Calculated properties

Al₄Zn₄CdMg₃Na₄S₁₆ (I-4); r²SCAN; high-frequency dielectric constant ε∞ (r2SCAN): 4.24
Na₄TeO₅ (P-1); r²SCAN; high-frequency dielectric constant ε∞ (r2SCAN): 2.86
ScYO₃ (R-3); r²SCAN; high-frequency dielectric constant ε∞ (r2SCAN): 4.12
inverse spinel SnMg₂O₄ (Imma); r²SCAN; high-frequency dielectric constant ε∞ (r2SCAN): 3.24
Ba₃O₂Te (I4/mmm); r²SCAN; high-frequency dielectric constant ε∞ (r2SCAN): 4.66
AlZnMgNaS₄ (I-4); r²SCAN; high-frequency dielectric constant ε∞ (r2SCAN): 4.13
beta-TeO₃; r²SCAN; high-frequency dielectric constant ε∞ (r2SCAN): 4.53
Hf₂BiYO₈ (P1); r²SCAN; high-frequency dielectric constant ε∞ (r2SCAN): 5.04